Computed values

Formula	Space group	System	measured	Method	Remark	Surface formation energy [J/m2]
CuPtTaZn	F-43m, No. 216	(110) surface, 4.3 Å thick film	-	hybrid DFT (HSE06)	doubtful: it includes the strain energy of another functional's geometry	1.85
La2Sc2BiSb	I4mm	(100) surface, 4.5 Å film	-	DFT (r2SCAN)	-	1.00
Sc5Co4Pd	P4/mmm	(101) surface, 9.1 Å film	-	DFT (LDA)	doubtful: it includes the strain energy of another functional's geometry	2.48
Au2In2Pd3Sn	R3m, No. 160	(11-20) surface, 6.6 Å thick film	-	DFT (r2SCAN)	doubtful: it includes the strain energy of another functional's geometry	0.90
FeNi2	I41/amd	(101) surface, 10.3 Å film	-	DFT (r2SCAN)	-	2.62
FeN2	Pnnm, No. 58	(010) surface, 4.6 Å thick film	-	MACE-MPA-0 (machine-learned potential)	-	0.66
CGeSi6	R3m, No. 160	(11-20) surface, 7.4 Å thick film	-	hybrid DFT (HSE06)	doubtful: it includes the strain energy of another functional's geometry	1.35
BaO3Zr	R-3c, No. 167	(10-10) surface, 6.8 Å thick film	-	r2SCAN+D3(BJ)	-	1.56
Ag4Ca5Pd	P4/mmm, No. 123	(110) surface, 5.1 Å thick film	-	PET-OMAD-S (machine-learned potential)	-	0.55
AuZr	P4/mmm, No. 123	(110) surface, 10.7 Å thick film	-	DFT (r2SCAN)	-	1.47
HfZrN2	C2/m	(010) surface, 6.3 Å film	-	DFT (r2SCAN)	-	2.58
Au2InLu2	P4/mbm, No. 127	(100) surface, 11.6 Å thick film	-	PET-OMat-S (machine-learned potential)	-	1.18
HfTi2Si2	P4/mbm	(101) surface, 10.5 Å film	-	HISS	doubtful: it includes the strain energy of another functional's geometry	2.60
PdPt2	I4/mmm, No. 139	(110) surface, 3.9 Å thick film	-	MS-B86bl	doubtful: it includes the strain energy of another functional's geometry	2.01
mu-Fe6Ta7	-	(10-11) surface, 12.5 Å thick film	-	DFT (r2SCAN)	doubtful	2.98
CmAs	Fm-3m	(001) surface, 8.7 Å film	-	DFT (r2SCAN)	-	0.75
GePd5PtSi2	Amm2, No. 38	(010) surface, 22.3 Å thick film	-	hybrid DFT (HSE06)	doubtful: it includes the strain energy of another functional's geometry	1.45
MgPbS3Sn	P3m1, No. 156	(11-20) surface, 5.9 Å thick film	-	DFT-PBEsol	-	0.57
Pd	Fm-3m	(311) surface, 10.5 Å film	Pd (fcc, Fm-3m): mean surface energy 2.1 J/m²	OFR2	doubtful: it includes the strain energy of another functional's geometry	1.90
Au2I4RbTl	I222, No. 23	(001) surface, 8.7 Å thick film	-	DFT (r2SCAN)	-	0.10
Te3Y2	Fddd, No. 70	(001) surface, 12.9 Å thick film	-	r2SCAN+SOC	doubtful: it includes the strain energy of another functional's geometry	0.40
BiPtSe	P213, No. 198	(001) surface, 12.9 Å thick film	-	DFT (r2SCAN)	-	0.46
Ir3MgNb2	P4/mmm, No. 123	(110) surface, 4.1 Å thick film	-	hybrid DFT (HSE06)	doubtful: it includes the strain energy of another functional's geometry	2.18
Pt3Cu2In	Cmmm	(010) surface, 12.1 Å film	-	BEEF-vdW	doubtful: it includes the strain energy of another functional's geometry	1.25
Ge2IrPd	Pmn21, No. 31	(100) surface, 3.6 Å thick film	-	DFT-PBEsol	-	1.27
HfSb2ScTi2	I4mm, No. 107	(100) surface, 9.9 Å thick film	-	r2SCAN+SOC	doubtful: it includes the strain energy of another functional's geometry	1.65
FeTa	Pm-3m, No. 221	(110) surface, 4.3 Å thick film	-	DFT (LDA)	-	2.48
Fe4Ge2Hf	P42/mnm, No. 136	(100) surface, 10.4 Å thick film	-	DFT-PBEsol	-	2.36
CoGeZr	Pnma, No. 62	(010) surface, 3.9 Å thick film	-	optPBE-vdW	doubtful: it includes the strain energy of another functional's geometry	1.99
GeLa3Pd3	Imm2, No. 44	(010) surface, 8.6 Å thick film	-	SevenNet-l3i5 (machine-learned potential)	-	0.75
Au2CaGaGe	P4/nmm, No. 129	(100) surface, 8.6 Å thick film	-	PET-OMAD-S (machine-learned potential)	-	0.83
CuFe2Rh3	P-3m1, No. 164	(10-10) surface, 7.2 Å thick film	-	hybrid DFT (HSE06)	doubtful: it includes the strain energy of another functional's geometry	2.79